Simulation summary

Ca$_{5}$Al$_{2}$P$_{6}$ [Pbam, no. 55], evaluated at temperature T = 600 K | r2SCAN | median phonon MFP for thermal transport 14 nm | κ-weighted median phonon speed 3.8 km/s | median phonon lifetime (heat-carrying modes) 3.1 ps